First-principles data

formula  system  functional  remark  A_iso(⁹⁵Mo) [MHz]  anisotropic ⁹⁵Mo hyperfine constant b (A∥ = a + 2b) [MHz]
4H-CSi  Mo_{Si} defect, 4H polytype, charge -1, spin 3/2, on the quasi-cubic site of Si, about Cs symmetry, nucleus: Mo with 4 C at 2.05 to 2.09 Å, part of the defect and with the most spin  hybrid DFT (HSE06)  transition-metal guests' couplings missed their lab check; the orbital term is left out, and may be large  43.5  -7.32
c-In2O3  Mo_{In}–Si_{In} complex, charge +2, spin 1, on the In site with 6 O at a mean 2.19 Å and the In site with 6 O at a mean 2.19 Å, about C1 symmetry, nucleus: Mo with 6 O at 1.92 to 2.27 Å, part of the defect and with the most spin  r2SCAN on HSE06 geometries  transition-metal guests' couplings missed their lab check; the orbital term is left out, and may be large  70.2  -10.1